{"compound": "Li17Mg5Pd7Ge7Te4", "space_group": "R3m", "method": "r²SCAN+rVV10, from the optical spectrum", "free-carrier plasma frequency ωp [eV]": 3.61}
{"compound": "Ra-Sn compound Ra₂Sn", "space_group": "Fm3̄m", "system": "(211) surface plane", "method": "r2SCAN", "E_surf [J m-2]": 0.5}
{"compound": "Re9Ir", "space_group": "Amm2", "method": "r2SCAN", "density [g/cc]": 21.23, "cohesive energy Ec [eV per atom]": 7.58, "electronic density of states at the Fermi level N(EF) [per eV per atom]": 0.728}
{"compound": "HgGe2Si2O7", "space_group": "P-1", "method": "HSE06", "V/N [Å³/atom]": 17}
{"compound": "orthorhombic AgAlO₂", "method": "r2SCAN", "shear modulus G [GPa]": 32, "Young's modulus [GPa]": 88}
{"compound": "LaNdO₂(O₂)", "space_group": "Cm", "method": "r2SCAN", "V/N [Å³/atom]": 15}
{"compound": "NbTeSe", "space_group": "Imm2", "method": "PBEsol", "computed VBM–CBM gap [eV]": 0.0}
{"compound": "baddeleyite-type TiO₂", "method": "r²SCAN+rVV10", "E_f [eV per atom]": -3.4, "measured": "TiO2 (phase not stated): formation enthalpy -939.7 kJ/mol, or -3.246 eV/atom (298.15 K)"}